lone Hf ad-atom on W(100) by r2SCAN+rVV10 (remark: the slab's magnetism may be an artefact) => distance to the nearest W atom (at the easiest hop's saddle) 2.45 Å, height above the clean surface's outermost atom (at the easiest hop's saddle) 1.30 Å, Bader charge (at the easiest hop's saddle) 0.78 e, magnitude of its Hirshfeld spin moment (at the easiest hop's saddle) 0.00 μB
bulk GaN (P63mc) in which titanium occupies 6.25% of the gallium positions (impurity density 2.7×10²¹ cm⁻³), dopants neutral and periodically arranged, cell fixed at undoped r2SCAN, Wyckoff site symmetry m, no SOC by TASK on r2SCAN geometries (remark: not checked against measurements; another form is close in energy, and other methods may prefer it; dopant states pin the Fermi level, so the carrier count is an estimate) => mean energy of the third-lowest majority-spin Ti d level in the conduction band (above the valence band edge) 5.15 eV, bottom of the third-lowest majority-spin Ti d level in the conduction band (above the valence band edge) 4.61 eV, top of the third-lowest majority-spin Ti d level in the conduction band (above the valence band edge) 5.66 eV, filling of the third-lowest majority-spin Ti d level in the conduction band 0.0 %, share on Ti of the third-lowest majority-spin Ti d level in the conduction band 62 %
lone Mg adatom on stepped Pd(111) at the B step (triangular microfacet) by transition-state theory on r2SCAN+rVV10 with PBEsol's prefactor (remark: this method missed its lab check on barriers; the slab's magnetism may be an artefact) => rate per path of descending the step by a hop (25 °C) 150 s⁻¹, rate per path of descending the step by a hop (100 °C) 18000 s⁻¹, rate per path of descending the step by a hop (250 °C) 4.1e+06 s⁻¹, rate per path of descending the step by a hop (400 °C) 8.6e+07 s⁻¹
dimerized Si(100)-(2×1), θ(H) = 1 ML, one H on every dimer atom, reaction Si-H* + SbCl3 → Si-SbCl2* + HCl (ligand exchange on a hydrogen-ended surface), in-plane supercell area 1.18 nm² by r2SCAN+rVV10 => zero-point correction to the activation barrier (from the adsorbed state) -0.12 eV, zero-point correction to the transition-state energy (relative to the separated reactants) -0.10 eV, zero-point correction to the adsorption energy before reaction 0.01 eV, zero-point correction to the reaction energy (from the separated reactants to the separated products) -0.03 eV
ferroelectric orthorhombic hafnium dioxide, defect pair of Sc replacing Hf and Zr replacing Hf, charge 0, spin 1/2, about C1 symmetry, nucleus: O with 1 Sc at 2.16 Å and 2 Hf at 2.24 to 2.25 Å, with the most spin by HSE06 hybrid DFT (remark: the electron may be partly the host's own) => net p spin on the atom (in its PAW sphere) 0.664 electrons
amorphous-phase Ga<sub>2</sub>O<sub>3</sub>, O atom (bonded to 3 Ga at 1.80 to 1.99 Å), undefected host, quenched structure no. 7 by LAK on r2SCAN geometries (remark: such values missed their lab check; a learned potential made the glass) => quadrupole coupling C_Q of ¹⁷O 3.57 MHz
borosilicate glass with an atomic ratio B:Si = 4:15 (modeled as Si<sub>30</sub>B<sub>8</sub>O<sub>72</sub>), reaction B-O + HCl → B-Cl + H-O of one molecule with one B-O bond, at a representative 1.36 Å B–O bond, attacked B coordinated by 3 O, leaving O by 1 B and 1 Si, B–O–Si angle 143° by r2SCAN+rVV10 (remark: this method missed its lab check on reaction energies; the glass is a bond-switching model) => reaction energy (from the free gas and the empty glass, negative if favourable) 0.60 eV
h-boron nitride, defect pair of Si replacing B and a missing B atom, at the measured lattice, charge -1, spin 1/2, about C1 symmetry, nucleus: N with 2 B at 1.40 Å, with the most spin by HSE06 hybrid DFT => isotropic ¹⁴N hyperfine coupling a 104 MHz, axial ¹⁴N hyperfine coupling b (A∥ = a + 2b) 30.6 MHz, quadrupole coupling eQVzz/h of ¹⁴N 2.33 MHz, field-gradient asymmetry η 0.05, net spin on the atom (in its Voronoi cell) 0.623 electrons, net s spin on the atom (in its PAW sphere) 0.044 electrons
IrF<sub>6</sub>···PH<sub>3</sub> precursor complex on the gas-phase protolysis pathway to Ir(PH<sub>2</sub>)F<sub>5</sub> + HF, 2S + 1 = 4 by r2SCAN-D4//ωB97X-D3(BJ) (remark: not checked against measurements; strong spin-orbit coupling is left out) => enthalpy at 298 K relative to the separated reactants -18.0 kJ/mol
interstitial H in amorphous InGaZnO4 of low density (5.53 g/cm³), 168-atom sample no. 2 by DD-PBE0 + transition-state theory with r2SCAN prefactors (remark: a learned potential made the glass; the activation energy is too high, to judge by measurements) => log10 of the diffusivity's Arrhenius prefactor in cm²/s (charge +1, 100 to 400 °C) -1.7
(101) surface of α-cristobalite SiO<sub>2</sub> with 4.9 Q³ silanols/nm², gain peak (mostly the rock of CH3 bonded to N; the lower in wavenumber of 2 such) in the infrared difference spectrum (after less before, reacting groups only, field normal to the surface, 20 cm-1 line width) of the step O-SiMe3* + Sn(NMe2)4 → O-Sn(NMe2)3* + SiMe3(NMe2) (earlier: SiMe3(NMe2) binds at O-H and loses NMe2 as HNMe2), 1.6 nm² per periodic cell by r2SCAN+rVV10 (remark: not checked against measurements; the product may have lower forms) => infrared intensity gained (per cell, as that of one line of the same height) 23 km/mol
monolayer H-WTe2 on a polar monolayer of α-In2Se3-type Ga2S3, 1×1 on 1×1 cells, the polar layer strained to fit, the polar layer's dipole towards H-WTe2, which lies on its fourfold side by r2SCAN+rVV10 (remark: not checked against measurements) => valence band maximum relative to the vacuum above (at K) -4.892 eV, share of the valence band maximum on layer 1 from the bottom 0.00 %, share of the valence band maximum on layer 2 from the bottom 100 %, conduction band minimum relative to the vacuum above (at K) -3.710 eV, share of the conduction band minimum on layer 1 from the bottom 0.00 %, share of the conduction band minimum on layer 2 from the bottom 100 %
Ir(acac)(CO)<sub>2</sub>_ad → Ir(CH<sub>3</sub>C(O)CC(CH<sub>3</sub>)O)(CO)<sub>2</sub>_ad + H_ad on iridium (111) bearing 5.6 preadsorbed NH per nm², 1.61 nm² cell, acac: acetylacetonate by r2SCAN+rVV10//rev-vdW-DF2 (remark: the same calculation in rev-vdW-DF2 missed its lab check on clean surfaces' barriers; the layer has a lower arrangement that the search missed; the barrier may be far too high, as the path may not begin at the reactant's lowest pose; the layer rearranges into a higher form than its reference, and a lower one may exist; the search may have missed a lower arrangement of the layer; it binds differently on the clean surface) => energy of the transition state less that on the clean surface, both relative to the gas 0.81 eV
monoclinic arsenic(III) selenide in P2<sub>1</sub>/c, Bi replacing Se, occupying 4e with 2 As neighbours at an average 2.45 Å by r2SCAN+rVV10 with HSE06 band edges (remark: a charge may not be stable; this method missed its lab check) => highest stable charge 3 e
oxalic-acid-induced rupture of the Ti-O linkage in the Ti(OH)<sub>3</sub>-OTi(OH)<sub>3</sub> cluster (a model of TiO<sub>2</sub>) in aqueous solution, 3 additional explicit water molecules, 1 M etchant, pathway in which the metal first binds the incoming group by ωB97M-V/SMD//B3LYP-D4 (remark: this method missed its lab check; includes the metal's uptake of water; the metal may hold too few waters; forms with a further bridge, which can be much lower, were left out) => electronic energy of the reactant complex relative to the separated reactants -106.3 kJ/mol, electronic energy of the first transition state relative to the separated reactants (Ti-O forms) -73.6 kJ/mol, electronic energy of the first intermediate relative to the separated reactants (with the bond whole and a new group other than water on the metal) -121.7 kJ/mol, electronic energy of the second intermediate relative to the separated reactants (with the bond whole and a new group other than water on the metal) -167.2 kJ/mol, electronic energy of the third transition state relative to the separated reactants (Ti-O breaks) -117.3 kJ/mol, electronic energy of the product complex relative to the separated reactants -151.8 kJ/mol
amorphous InGaZnO_x (In/Ga/Zn molar ratio 3/2/1), O atom (bonded to 2 In, 1 Ga and 1 Zn; 3.40 Å from the defect) at an O vacancy holding two H (charge 0; as two H on metals; the missing O was bonded to 2 In and 2 Ga; nearest metals Ga at 1.6 Å, Ga at 1.9 Å, In at 2.9 Å, In at 3.4 Å and In at 3.5 Å) by LAK on r2SCAN geometries (remark: such values missed their lab check; a learned potential made the glass; includes a lasting rearrangement of the glass) => quadrupole coupling C_Q of ¹⁷O 1.78 MHz